Calculated properties

HSE06 run on LiRbS2Sn (space group C2/m) finished: computed energy band gap = 2.06 eV
HSE06 run on Sr3ZrV2O9 (space group C2) finished: computed energy band gap = 2.19 eV
HSE06 run on PdSeSn (space group P213) finished: computed energy band gap = 0.00 eV
HSE06 run on Co2Te3 (space group R-3c) finished: computed energy band gap = 0.00 eV
r²SCAN run on SrCuZn2Ga (space group Imm2) finished: computed energy band gap = 0.00 eV
HSE06 run on AgVICl6 (space group P1) finished: computed energy band gap = 1.86 eV
HSE06 run on Na4P4SiSr2 (space group Cc) finished: computed energy band gap = 1.64 eV
HSE06 run on Cl6KTiV (space group C2/c) finished: computed energy band gap = 2.31 eV
HSE06 run on CoO3Rb2 (space group Cmce) finished: computed energy band gap = 3.09 eV
HSE06 run on NbNpO6Rb (space group Imma) finished: computed energy band gap = 3.23 eV
HSE06 run on Ag3BiO3 (space group I41) finished: computed energy band gap = 2.62 eV
r²SCAN run on Ru4Y5Zn (space group P4/mmm) finished: computed energy band gap = 0.00 eV
HSE06 run on GaS3Y (space group Ama2) finished: computed energy band gap = 2.84 eV
r²SCAN+rVV10 run on cesium selenide (Cs2Se) (space group Fdd2) finished: computed energy band gap = 2.31 eV
HSE06 run on CsF6HgNa2 (space group C2/m) finished: computed energy band gap = 1.73 eV
GW (G0W0@r²SCAN) run on rock-salt MnO (space group Fm-3m) finished: computed energy band gap = 2.76 eV [experimental value: band gap 3.6 eV (298 K)]
HSE06 run on Cu2Rb2S4U (space group C2/m) finished: computed energy band gap = 2.16 eV
HSE06 run on ordered RaSe0.5S0.5 (space group R-3m) finished: computed energy band gap = 3.12 eV
HSE06 run on Br6CuSe2 (space group P-1) finished: computed energy band gap = 1.43 eV
r²SCAN run on La3YAl8 (space group R3m) finished: computed energy band gap = 0.00 eV
HSE06 run on C12H28N6NiO6 (space group P-1) finished: computed energy band gap = 3.59 eV
HSE06 run on W3Se4S2 (space group P-6m2) finished: computed energy band gap = 1.08 eV
HSE06 run on TlAlTiO4 (space group Imm2) finished: computed energy band gap = 4.55 eV
HSE06 run on yttrium fluoroselenide (YSeF) (space group R-3m) finished: computed energy band gap = 2.58 eV
HSE06 run on Ca5Ge2N6 (space group C2/m) finished: computed energy band gap = 3.42 eV
HSE06 run on CoHfNaS3 (space group P21/m) finished: computed energy band gap = 1.01 eV
GW (G0W0@r²SCAN) run on MnNbO3 (space group P-1) finished: computed energy band gap = 1.64 eV
r²SCAN run on Au3Ba2GeSn4 (space group P-4m2) finished: computed energy band gap = 0.00 eV
HSE06 run on AlCl4NS2 (space group Pnma) finished: computed energy band gap = 3.02 eV
r²SCAN run on CoMn5 (space group C2/m) finished: computed energy band gap = 0.00 eV
HSE06 run on BeCo2 (space group I4/mmm) finished: computed energy band gap = 0.00 eV
HSE06 run on CsSbTe3Zn (space group Cmcm) finished: computed energy band gap = 0.17 eV